Calculated properties

According to PET-OMAD-S (machine-learned potential), Cu2ZnGeS2TeSe in P1 has a mixing enthalpy with respect to C2 Cu₂ZnGeS₂Te₂ and C2 Cu₂ZnGeS₂Se₂ of 6.209 meV atom⁻¹.